Computed values

Compound & Symmetry & System & Theory & Remark & Transverse orbital magnetoresistance Δρ/ρ (averaged over three axes, with field times mean free path at 100 T nm) [%] & Transverse orbital magnetoresistance Δρ/ρ (averaged over three axes, with field times mean free path at 1000 T nm) [%] & Longitudinal orbital magnetoresistance Δρ/ρ (averaged over three axes, with field times mean free path at 100 T nm) [%] & Longitudinal orbital magnetoresistance Δρ/ρ (averaged over three axes, with field times mean free path at 1000 T nm) [%] \\
\hline
CsAuCl3 & Pm-3m & r2SCAN structure & r2SCAN + Boltzmann transport with a constant mean free path & not checked against measurements; without dispersion, so weakly bound layers or chains may lie too far apart & 0.48 & 22 & 0.17 & 2.9 \\
MAX-phase Ti2GaN & - & cell and coordinates from the r²SCAN meta-GGA & PBEsol + Boltzmann transport with a constant mean free path & not checked against measurements & 1.7 & 40 & 0.60 & 10 \\
Zr3Rh5 & Cmcm & r2SCAN structure, axes b < c < a & LAK + Boltzmann transport with a constant mean free path & not checked against measurements & 1.7 & 34 & 0.70 & 18 \\
ε-AuSn2 & - & r2SCAN-optimized geometry with lattice parameters a < b < c & LAK + Boltzmann transport with a constant mean free path & not checked against measurements & 7.2 & 150 & 3.1 & 36 \\
ScRhGe (scandium rhodium germanide) & Pnma & geometry optimized at the r²SCAN level, axis convention b < a < c & LAK + Boltzmann transport with a constant mean free path & not checked against measurements & 0.75 & 27 & 0.33 & 9.8 \\
Li-Pt compound LiPt7 & Fm-3m & cell and coordinates from the r²SCAN meta-GGA & HSE06 + Boltzmann transport with a constant mean free path & not checked against measurements & 4.1 & 67 & 3.0 & 45 \\
CaAu & Cmcm & r2SCAN structure, axes a < c < b & r2SCAN + SOC + Boltzmann transport with a constant mean free path & not checked against measurements & 1.4 & 38 & 0.43 & 12 \\
Zr3NiO (zirconium nickel oxide) & Cmcm & r²SCAN meta-GGA geometry, axes labelled b, c, a from longest to shortest & HSE06 + Boltzmann transport with a constant mean free path & not checked against measurements & 1.1 & 30 & 0.46 & 6.6 \\
L10 PdZn & P4/mmm & r2SCAN structure & PBEsol + Boltzmann transport with a constant mean free path & not checked against measurements & 0.71 & 20 & 0.11 & 2.6 \\
NiCuSb2 (nickel copper antimonide) & P-3m1 & cell and coordinates from the r²SCAN meta-GGA & PBEsol + Boltzmann transport with a constant mean free path & not checked against measurements & 1.1 & 34 & 0.69 & 19 \\
InMo6S8 Chevrel phase & - & cell and coordinates from the r²SCAN meta-GGA & LAK + Boltzmann transport with a constant mean free path & not checked against measurements & 1.3 & 42 & 0.72 & 17 \\
Ba-Pd compound BaPd5 & P6/mmm & cell and coordinates from the r²SCAN meta-GGA & r2SCAN + SOC + Boltzmann transport with a constant mean free path & not checked against measurements & 1.9 & 42 & 0.89 & 15 \\
YGa2 & P6/mmm & r2SCAN structure & r2SCAN + Boltzmann transport with a constant mean free path & not checked against measurements; the lattice has imaginary phonons at 295 K in one or more functionals & 0.67 & 24 & 0.26 & 12 \\
TlCu2S2 & I4/mmm & r2SCAN structure & r2SCAN + SOC + Boltzmann transport with a constant mean free path & not checked against measurements & 0.86 & 37 & 0.43 & 16 \\
lutetium tritelluride & Cmcm & r²SCAN meta-GGA geometry, axes labelled b, c, a from longest to shortest & LAK + Boltzmann transport with a constant mean free path & not checked against measurements; without dispersion, so weakly bound layers or chains may lie too far apart & 1.8 & 83 & 0.61 & 16 \\
TiReSi (titanium rhenium silicide) & P-62m & cell and coordinates from the r²SCAN meta-GGA & LAK + Boltzmann transport with a constant mean free path & not checked against measurements & 0.90 & 36 & 0.57 & 15 \\
Ca-Ga-Al compound CaGa2Al2 & I4/mmm & cell and coordinates from the r²SCAN meta-GGA & HSE06 + Boltzmann transport with a constant mean free path & not checked against measurements & 3.9 & 71 & 2.1 & 22 \\
ZrPdGe (zirconium palladium germanide) & Pnma & geometry optimized at the r²SCAN level, axis convention b < a < c & PBEsol + Boltzmann transport with a constant mean free path & not checked against measurements; its Fermi surface is small, so slight doping could change this greatly & 4.7 & 150 & 0.89 & 14 \\
dihafnium silicide & I4/mcm & cell and coordinates from the r²SCAN meta-GGA & PBEsol + Boltzmann transport with a constant mean free path & not checked against measurements & 1.9 & 57 & 0.73 & 13 \\
Nb5Pd4P4 (niobium palladium phosphide) & I4/m & cell and coordinates from the r²SCAN meta-GGA & LAK + Boltzmann transport with a constant mean free path & not checked against measurements & 2.6 & 68 & 1.0 & 22 \\
CaCu5-type SrPt5 & - & cell and coordinates from the r²SCAN meta-GGA & r2SCAN + Boltzmann transport with a constant mean free path & not checked against measurements & 2.5 & 51 & 0.99 & 12 \\
Li-Pb compound Li8Pb3 & R-3m & cell and coordinates from the r²SCAN meta-GGA & LAK + Boltzmann transport with a constant mean free path & not checked against measurements & 2.1 & 54 & 0.70 & 25 \\
Zr5CuSn3 & P63/mcm & r2SCAN structure & LAK + Boltzmann transport with a constant mean free path & not checked against measurements & 3.8 & 64 & 1.8 & 25 \\
L12 LiAu3 & - & cell and coordinates from the r²SCAN meta-GGA & r2SCAN + SOC + Boltzmann transport with a constant mean free path & not checked against measurements & 2.5 & 54 & 0.50 & 12 \\